DFT results

* K2IrCl2Br4 (110) (C2/m), slab thickness = 11.5 Å: WC (remark: doubtful: it includes the strain energy of another functional's geometry) surface energy 0.06 J/m²
* Sc2Ti2Ge2N (100) (I4/mmm), slab thickness = 6.0 Å: DFT (LDA) (remark: doubtful: it includes the strain energy of another functional's geometry) surface energy 1.97 J/m²